First-principles data

CGeSi2 [No. 31]
functional: LDA
density of electronic states g(E) within roughly 0.4 eV on either side of the Fermi level: 0.048 states/eV per atom

Se2Ta, 2D slab
functional: PET-MAD-S 1.6 (machine-learned potential)
remark: doubtful: it includes the strain energy of another functional's geometry
ΔHf: -0.9 eV/atom

ordered LiBr0.5Cl0.5 [No. 166], 1/1 superlattice
functional: WC
calculated energy band gap: 5.0 eV

Co2RhRu [No. 156]
functional: PBEsol
volume: 12 Å3/atom

CHfOTi [No. 160]
functional: PBEsol
ΔHf: -1.9 eV/atom

BrHf2IN2, 2D slab, two monolayers stacked with a 180° twist, iodine above nitrogen
functional: LDA
remark: doubtful
ionisation energy: 5.6 eV

SSeSn, 2D slab, two monolayers in the same orientation, selenium above tin
functional: PBE0@PBE
remark: doubtful
E_vac − E_CBM: 5.2 eV

CoO2, 2D slab
functional: rev-vdW-DF2
magnetic moment: 0.3 Bohr magnetons per atom

MoS2, 2D slab, two monolayers stacked with a 180° twist, sulfur above molybdenum
functional: HSE06
ionisation energy: 5.9 eV

AlCsF4 [No. 119]
functional: rSCAN
remark: doubtful: it includes the strain energy of another functional's geometry
ΔHf: -3.6 eV/atom

MgZnTe2 [P-4m2]
functional: mBJ
hole conductivity effective mass (directional harmonic mean): 0.421 m_0

ordered Cd0.5Hg0.5S [No. 31]
functional: PBEsol
remark: doubtful: the gap is so narrow that the bands may be inverted
hole conductivity effective mass (directional harmonic mean): 0.091 m_0